Computed values

Compound; Theory; Remark; per-atom formation energy [eV/atom]
amorphous Si77Ta23 oxide; r2SCAN; a learned potential made the glass; -2.916
amorphous Si0.88Al0.12O1.743N0.131; r2SCAN; a learned potential made the glass; -2.760
amorphous (SiO2)0.63(Y2O3)0.253(Al2O3)0.075(La2O3)0.041; r2SCAN; a learned potential made the glass; -3.328
amorphous As21Sb9Se14S56; r²SCAN+D3; a learned potential made the glass; -0.039
amorphous Al71Si20Ti9 oxide; r2SCAN; a learned potential made the glass; -3.079
amorphous Ge5Sb15Te54.4Se25.6; r²SCAN+D3; a learned potential made the glass; -0.010
amorphous (SiO2)0.639(La2O3)0.245(Y2O3)0.116; r2SCAN; a learned potential made the glass; -3.397
amorphous (Al2O3)0.227(SiO2)0.438(Y2O3)0.203(Ta2O5)0.133; r2SCAN; a learned potential made the glass; -3.219
amorphous Si15Sb13Te28.8Se43.2; r²SCAN+D3; a learned potential made the glass; -0.175
amorphous (SiO2)0.726(Sc2O3)0.185(Y2O3)0.089; r2SCAN; a learned potential made the glass; -3.236
amorphous (La2O3)0.379(SiO2)0.483(TiO2)0.138; r2SCAN; a learned potential made the glass; -3.436
amorphous Ge38S62; r²SCAN+D3; a learned potential made the glass; -0.272
amorphous (SiO2)0.758(Y2O3)0.242; r2SCAN; a learned potential made the glass; -3.246
amorphous As49Ge8Se43; r²SCAN+D3; a learned potential made the glass; -0.023
amorphous Ge6Sb23Te22.7Se48.3; r²SCAN+D3; a learned potential made the glass; -0.099
amorphous Si76La15Y9 oxide; r2SCAN; a learned potential made the glass; -3.101